Simulation summary

TiTaO4 in Cmmm, +0.5% biaxial strain in the (100) plane by LDA => DOS within ~0.2 eV of E_F 0.628 states/eV per atom, maximum site-projected spin moment 0.003 μB
Pd2SiGe in Pmc21, on the lattice of Ni2SiGe by PBE => DOS within ~0.2 eV of E_F 0.192 states/eV per atom
FePd in Pm-3m by PBEsol (remark: not the ground state) => DOS within ~0.2 eV of E_F 1.441 states/eV per atom, average v_F 2.739 10⁵ m/s, spin polarization near E_F -85.58 %, maximum site-projected spin moment 2.991 μB; vs observed: FePd (CuAuI type, P4/mmm): ordered moment = 2.85 μB (for Fe)
ε-Cu3Sn in Pmmn, -3% uniaxial strain along [001], other dimensions held by PBEsol => DOS within ~0.2 eV of E_F 0.257 states/eV per atom, strain-induced change in total energy 7.287 meV per atom, σ (uniaxial, tension positive) -5.330 GPa
AuCu3Sn4 in P2/m by PBEsol+D3(BJ)+SOC => DOS within ~0.2 eV of E_F 0.319 states/eV per atom
Fe2CoPd in P4/mmm, -3.6% biaxial strain in the (001) plane, other dimensions held by PBE => DOS within ~0.2 eV of E_F 0.817 states/eV per atom, average v_F 3.111 10⁵ m/s, spin polarization near E_F -61.70 %, maximum site-projected spin moment 2.742 μB, average in-plane normal stress (+ tensile, − compressive) -15.41 GPa
rutile WO2 by r2SCAN => DOS within ~0.2 eV of E_F 0.284 states/eV per atom
face-centered cubic Al, -1% biaxial strain in the (001) plane by PBEsol => DOS within ~0.2 eV of E_F 0.381 states/eV per atom, average v_F 14.85 10⁵ m/s, average in-plane normal stress (+ tensile, − compressive) -2.019 GPa